DFT results

Task: estimate the r²SCAN+D3(BJ) result for monoclinic C<sub>2</sub>H<sub>12</sub>Tl<sub>2</sub>N<sub>2</sub> in No. 14.
Answer: hole effective mass (harmonic mean over directions) 1.687 m0

Q: What does r²SCAN+rVV10 give for monoclinic ZrSn<sub>3</sub>SSe<sub>7</sub> in No. 8?
A: The ΔH<sub>f</sub> is -0.73 eV atom⁻¹.

Q: What does DFT-PBEsol give for orthorhombic NiGd<sub>2</sub>PbO<sub>5</sub> in No. 71?
A: The net magnetic moment μ is 1.69 μB/atom.

Task: estimate the DFT-r2SCAN result for rhombohedral Mn<sub>3</sub>CrV<sub>2</sub> in No. 166.
Answer: bulk modulus B<sub>0</sub> 262 GPa

Q: What does DFT-HSE06 give for ilmenite-type MgGeO<sub>3</sub> in No. 148 (-1% uniaxial strain along [0001])?
A: The length of lattice vector a is 4.944 angstrom, the c-axis length is 13.60 angstrom, the calculated density is 5.014 g/cc, the average distance from each atom to its closest neighbor is 1.888 angstrom, the d<sub>min</sub>(Ge–first shell) is 1.857 angstrom and the longest Ge bond length in the first coordination shell is 1.944 angstrom.
Experiment gives unstrained MgGeO3 (ilmenite, R-3) a = 4.936, c = 13.76 Å and a density of 4.97 g/cm³.

Q: What does DFT-r2SCAN give for Sc4LiZnGa2 in P4/mmm?
A: The cell volume per atom is 18.9 Å3/atom.

Q: What does DFT-HSE06 give for monoclinic LiC<sub>2</sub>S<sub>2</sub> in No. 12?
A: The cell volume per atom is 19.0 Å3/atom.

Task: estimate the DFT-PBEsol result for monoclinic SnZrCa<sub>2</sub>O<sub>6</sub> in No. 6.
Answer: ΔH<sub>f</sub> -2.76 eV atom⁻¹